Compound	Space group	System	Method	Remark	Result
MgAlAsSe	R3m	-	PET-OMat-S (machine-learned potential)	without LO-TO splitting	highest phonon wavenumber at q = 0 (without LO–TO splitting) 332 cm^-1
CaGd3Se4	Cmmm	-	PBEsol	not the ground state	volume 24.1 A^3/atom
C6N6O3	P2_1	pressurized to 2 GPa	HSE06+D3	-	effective mass of electrons 2.24 m_e
Hf6CoSe2	P-62m	+2.4% [1-100] uniaxial strain, lateral dimensions fixed	rVV10	-	DOS near E_F (about ±0.2 eV) 0.585 states/eV per atom; energy relative to the unstrained structure 6.501 meV atom⁻¹; stress along the uniaxial loading direction (positive for tension) 4.352 GPa
C4H16B5NO11	P1	-0.75% biaxial strain parallel to (001)	HSE12	-	calculated lowest direct bandgap 7.728 eV
moganite (SiO2)	-	-	PBEsol	-	harmonic mean of the directional hole effective masses 2.919 m_e
CoPt3GeSi3	Pm	-	r2SCAN	-	DOS near E_F (about ±0.2 eV) 0.273 states/eV per atom
AgCuBr6	P312	-	LDA	-	DOS near E_F (about ±0.2 eV) 1.431 states/eV per atom
Mg2TaN3	C2/c	-1.5% uniaxial deformation along [010]	DD-RSH-CAM	-	calculated lowest direct bandgap 3.886 eV
Ni2CuAl4	R-3m	-	HSE06	-	DOS near E_F (about ±0.2 eV) 0.370 states/eV per atom
MnIr3Al2	P-3m1	pressurized to 15 GPa	PBEsol+SOC	-	DOS near E_F (about ±0.2 eV) 0.346 states/eV per atom; largest local magnetic moment (spin contribution) 3.287 μ_B; maximum magnitude of the site-projected orbital moment 0.077 μ_B
SrCaRh2O6	C2/m	-	r2SCAN	-	DOS near E_F (about ±0.4 eV) 0.301 states/eV per atom; spin polarization near the Fermi level -63.11 %; isotropic shear modulus μ (Hill approximation) 83.33 GPa; Hill Young's modulus E_H 214.7 GPa; largest local magnetic moment (spin contribution) 0.542 μ_B; Poisson's ratio (Voigt–Reuss–Hill average) 0.288
MgCdZn2TeSe3	Pm	-	SevenNet-0 (machine-learned potential)	-	formation enthalpy -0.73 eV/atom
Ga2B5N6P	R3m	-1% biaxial strain parallel to (0001)	PBEsol	-	DOS near E_F (about ±0.4 eV) 0.054 states/eV per atom; energy relative to the unstrained structure 2.623 meV atom⁻¹; average of the two in-plane principal stresses (tension taken as positive) -5.167 GPa
Ag2CaSiS4	Pmn2_1	+3% biaxial strain parallel to (001)	r2SCAN	-	lattice parameter a 8.781 angstrom; unit-cell edge length b 6.930 angstrom; c lattice constant 6.203 angstrom; D_calc 3.626 g/cm3; mean NN distance 2.314 angstrom; shortest bond length from S to its first coordination sphere 2.128 angstrom
Co5Al7	Amm2	sheared by +3% between the [100] and [010] axes	HSE06	doubtful: the cells may be in different spin or electronic states, so their differences needn't come from the stated change	magnetic moment 0.47 μB per atom